First-principles data

HISS run on tetragonal HfPd6Zn in P4/mmm finished: volume = 15.3 A^3/atom
r²SCAN run on cubic Ca6GeO8 in Fm-3m finished: volume = 14.0 A^3/atom